{"formula": "(113) Ni3 Sc1 surface", "sg": "P-4m2", "xc": "r²SCAN", "specific surface energy [J m-2]": 2.14}
{"formula": "(11-23) hexagonal Ni2In surface", "case": "spin-restricted", "xc": "GGA-PBEsol", "specific surface energy [J m-2]": 1.40}
{"formula": "(011) Al1 Ir1 La2 O6 surface", "sg": "P2_1/c", "xc": "r²SCAN", "specific surface energy [J m-2]": 1.76}
{"formula": "Ti6Ru7Be", "sg": "R-3", "case": "(14-50) surface", "xc": "r²SCAN", "specific surface energy [J m-2]": 2.76}
{"formula": "(0001) C8 Ge5 Zr12 surface", "sg": "P-62m", "xc": "r²SCAN", "specific surface energy [J m-2]": 1.43}
{"formula": "(11-1) Bi1 Ru1 S1 surface", "sg": "P2_1/c", "xc": "r²SCAN", "specific surface energy [J m-2]": 1.00}
{"formula": "(13-1) Cu2 O7 Th1 Ti2 surface", "sg": "C2/m", "xc": "r²SCAN", "specific surface energy [J m-2]": 0.85}
{"formula": "Sr2Ni2GeP", "sg": "P21", "case": "(100) surface, no spin", "xc": "r²SCAN", "specific surface energy [J m-2]": 1.02}
{"formula": "(0001) C2 In1 Zr4 surface", "sg": "P6_3/mmc", "xc": "r²SCAN", "specific surface energy [J m-2]": 1.67}
{"formula": "TaPd12", "sg": "Im-3", "case": "(310) surface", "xc": "r²SCAN", "specific surface energy [J m-2]": 1.66}
{"formula": "(0001) Mo8 N16 Sc3 surface", "sg": "R-3m", "xc": "r²SCAN", "specific surface energy [J m-2]": 1.81}
{"formula": "TaNb3N4", "sg": "P-6m2", "case": "(20-23) surface", "xc": "r²SCAN", "specific surface energy [J m-2]": 3.02}
{"formula": "(110) γ-cuprous iodide surface", "sg": "F-43m", "xc": "r2SCAN+rVV10", "specific surface energy [J m-2]": 0.27}
{"formula": "(10-14) Cr1 Ga1 O3 surface", "sg": "R32", "xc": "r2SCAN+U", "specific surface energy [J m-2]": 1.94}
{"formula": "(101) Sc2 Si3 surface", "sg": "Cmcm", "xc": "r²SCAN", "specific surface energy [J m-2]": 0.95}
{"formula": "zirconium monotelluride (ZrTe)", "sg": "I4_1md", "case": "(001) surface plane", "xc": "r2SCAN+rVV10", "specific surface energy [J m-2]": 1.45}